PBEsol run on BaPdPO₆ (P312) (remark: without LO-TO splitting) finished: highest zone-center phonon = 726 cm-1